Computed values

With optB88-vdW, we obtain for CdSe (P4<sub>2</sub>/mnm, no. 136) (under +3.6% shear between [110] and [001]) (remark: without LO-TO splitting) a highest zone-center phonon of 188 cm⁻¹.